Simulation summary

α-cristobalite SiO2(101) with 4.9 single silanols per nm², reaction O-H* + O-Sn(NMe2)3* → (O)2Sn(NMe2)2* + HNMe2 (later ligand exchange; following O-H* + Sn(NMe2)4 → O-Sn(NMe2)3* + HNMe2; the grafted Sn is bonded to one O of the surface), 1.63 nm² cell / HSE06-D3(BJ)//r²SCAN+rVV10 with a ωB97M-V cluster correction (remark: r2SCAN+rVV10 missed its lab check on barriers; a higher saddle may lie on the way; the saddle covers only a later part of the step) / activation barrier: 0.11 eV / overall barrier (largest rise from any state to a later one, desorption included): 0.21 eV
Si(100)-(2×1), with one H on each dimer atom, reaction Si-H* + AlMe3 → Si-Me* + AlHMe2 (ligand's swap with surface hydrogen), 1.18 nm² cell / HSE06-D3(BJ)//r²SCAN+rVV10 with a ωB97M-V cluster correction (remark: not checked against measurements) / activation barrier (from the adsorbed state): 1.04 eV / transition-state energy (relative to the separated reactants): 0.50 eV / reverse barrier (from the adsorbed products): 1.11 eV / overall barrier (largest rise from any state to a later one, desorption included): 1.04 eV
Br-terminated Ge(111) with one Br per top-layer Ge atom, etch step (*Ge)3GeBr + H2O(g) → (*Ge)2GeBr(OH) + *GeH (H2O breaking the Ge-Ge back bond), cell area 1.25 nm² / HSE06-D3(BJ)//r²SCAN+rVV10 (remark: r2SCAN+rVV10 missed its lab check on barriers) / activation barrier (from the adsorbed state): 2.86 eV / transition-state energy (relative to the separated reactants): 2.71 eV / reverse barrier: 1.21 eV / overall barrier (largest rise from any state to a later one): 2.86 eV
β-Si3N4(10-10) with 4.5 × 10¹⁴ NH2/cm² and 4.5 × 10¹⁴ NH/cm², etch step (*N)3SiF + HF(g) → (*N)2SiF2 + *NH (HF breaking the Si-N back bond, with a neighbouring group of the surface as the proton's relay), in-plane cell area of 1.32 nm² / rev-vdW-DF2//r²SCAN+rVV10 (remark: r2SCAN+rVV10 missed its lab check on barriers) / activation barrier (from the adsorbed state): 2.00 eV / transition-state energy (relative to the separated reactants): 1.08 eV / reverse barrier: 1.41 eV